Calculated properties

| Compound | Space group | Case | Functional | Remark | Result |
|---|---|---|---|---|---|
| amorphous InZnO_x (In/Zn = 1/5) | - | Zn atom (bonded to 4 O; 3.95 Å from the defect) at an O vacancy holding one H (charge +1; as H on metal; the missing O was bonded to 4 Zn; nearest metals Zn at 1.9 Å, Zn at 2.0 Å, Zn at 2.1 Å, Zn at 3.1 Å and Zn at 3.1 Å) | HSE06 on r²SCAN geometries | such values missed their lab check; a learned potential made the glass | quadrupole coupling C_Q of ⁶⁷Zn 23.7 MHz |
| monoclinic HfO2 | P21/c, monoclinic | Ir replacing Hf, charge 0, spin 1/2, about C1 symmetry, nucleus: Hf with 7 O at 2.04 to 2.22 Å, 3.18 Å from the atom with the most spin | DD-PBE0 on HSE06 geometries | hardly checked against measurements for such a metal; the isotropic part lacks core polarization | isotropic ¹⁷⁷Hf hyperfine coupling a 20.7 MHz; axial ¹⁷⁷Hf hyperfine coupling b (A∥ = a + 2b) 1.10 MHz |
| reaction Ir(EtCp)* + H* → Ir* + EtCpH* on Ir(100) | - | EtCpH: 1-ethylcyclopentadiene | r²SCAN+rVV10//rev-vdW-DF2 | this method puts whole depositions too far uphill | reaction energy (each species adsorbed separately) 0.85 eV |
| diamond cubic Si | Fd-3m | Au on Si's site next to interstitial vanadium (V, which isn't a vacancy), charge +2, spin 1, about C2v symmetry, nucleus: Si with 4 Si at 2.35 to 2.42 Å and 1 V at 2.77 Å, 2.77 Å from the atom with the most spin, mean of 4 alike | DD-PBE0 on HSE06 geometries | the isotropic part lacks core polarization | isotropic ²⁹Si hyperfine coupling a -1.11 MHz; axial ²⁹Si hyperfine coupling b (A∥ = a + 2b) -4.18 MHz |
| amorphous Ga-Zn oxide (Ga:Zn = 1:1) | - | O vacancy (charge +1; the missing O was bonded to 3 Ga; nearest metals Ga at 1.9 Å, Ga at 2.3 Å, Zn at 2.8 Å, Ga at 3.0 Å and Zn at 3.4 Å) | HSE06 | not checked against measurements; a learned potential made the glass | energy relative to the mean of the two neighbouring charge states (positive if this form is never stable) 1.54 eV |
| α-cristobalite SiO2(101) with 4.9 single silanols per nm² | - | band of the Si-O stretch of OH bonded to Hf and Si (one mode per cell) at the reacting site before the step O-HfI3* + NH3 → O-HfI2(NH2)* + HI (earlier: HfI4 binds at O-H and loses I as HI), 1.6 nm² cell | r²SCAN+rVV10 | not checked against measurements; less sure, as it couples to atoms that were held | infrared intensity (per cell, field normal to the surface) 49 km/mol |
| alpha-GaN | - | Sn–Fe defect pair (Sn_Ga–Fe_Ga), charge +1, spin 5/2, about Cs symmetry, nucleus: Ga with 4 N at 1.95 Å, 3.18 Å from the atom with the most spin | PBEsol on HSE06 geometries | - | quadrupole coupling eQVzz/h of ⁶⁹Ga 2.80 MHz; net spin on the atom (in its Voronoi cell) 0.015 electrons |
| dissociation of adsorbed CH2C(O)CHC(CH)O into adsorbed CH2C(O)CHC(C)O and H on Rh(100) | - | - | r²SCAN+rVV10//rev-vdW-DF2 | the same calculation in rev-vdW-DF2 missed its lab check | activation barrier from the adsorbed reactant 0.69 eV |
| isolated Ni adatom at the B-type step (triangular microfacet) on Ag(111) | - | - | PBEsol | - | energy at the step's foot relative to the terrace -0.786 eV |
| outward O diffusion step at the RuAl(110) surface terminated by Al and Ru | - | 10.5 O/nm² adlayer (8 per cell), initial state: weakest-bound atom at its most stable site up to 2.15 Å deep, final state: at its most stable surface site, others adsorbed throughout | BEEF-vdW on rescaled rev-vdW-DF2 geometries | not checked against measurements; the saddle leads to a state with another adatom moved | overall barrier (without zero-point energy) 0.39 eV |
| ZB GaAs | - | Si–Se defect pair (Si_As–Se_As), charge state 0, Cs symmetry | r2SCAN | - | mean distance from Si to 4 Ga neighbours (for the defect's Si, 64-site cell, one k-point) 2.370 Å; net spin moment 0 μB |
| amorphous GaZnO_x (Ga/Zn = 5/1) | - | O atom (bonded to 2 Ga and 1 Zn; 3.83 Å from the defect) at an O vacancy (charge 0; the missing O was bonded to 2 Ga and 1 Zn; nearest metals Zn at 1.6 Å, Ga at 1.7 Å, Ga at 1.7 Å, Ga at 3.2 Å and Ga at 3.7 Å) | HSE06 on r²SCAN geometries | such values missed their lab check; a learned potential made the glass | quadrupole coupling C_Q of ¹⁷O 5.55 MHz |